Calculated properties

PBEsol on HSE06 geometries run on A-type La2O3, F–Si complex (F_O–Si_La), charge +1, spin 1/2, on the O site with 6 La at a mean 2.73 Å, about C1 symmetry, nucleus: La with 7 O at 2.34 to 2.79 Å, 3.85 Å from the atom with the most spin (remark: hardly checked against measurements for such a metal; this charge is never the stable one; the cell is far too small for this state; the orbital term is left out, and may be large; the isotropic part lacks core polarization) finished: A_iso(¹³⁹La) = 25.4 MHz, ¹³⁹La dipolar hyperfine term A_dip (A∥ = A_iso + 2A_dip) = -0.34 MHz